Th3N4 [R-3m], (01-15) facet, top layer N, then ThN by r2SCAN -> shift of the outer N atoms toward the vacuum, relative to the slab midplane -0.06 angstrom